First-principles data

compound; system; theory; remark; harmonic wavenumber [cm-1]
a-Si3N4 with 4.3 NH2 sites/nm² and 4.3 NH sites/nm²; "band of the antisymmetric Si-C stretch of CH3 bonded to Si (mixed with the antisymmetric Si-N stretch of N bonded to three Si; the higher in wavenumber of 2 such; one mode per cell) at the reacting site after the step N-H* + SiMe3(NMe2) → N-SiMe3* + HNMe2, 1.2 nm² per periodic cell"; r2SCAN+rVV10; "such values missed their lab check in r2SCAN+rVV10; one small patch, and a learned potential made the glass; the product may have lower forms; less sure, as it couples to atoms that were held"; 721
rutile GeO2; Si-F pair (Si_{Ge}–F_{O}), charge +1, C2v symmetry, local vibrational mode: the highest of 2, mostly of atoms other than the defect's Si and F; PBEsol at r2SCAN's lattice; "its lab check passed, but had no case like this; may lie within the host's longitudinal optical band"; 871